Calculated properties

r²SCAN predicts that WVCN (No. 10) has a DOS within ~0.2 eV of E$_F$ of 0.279 states/eV per atom.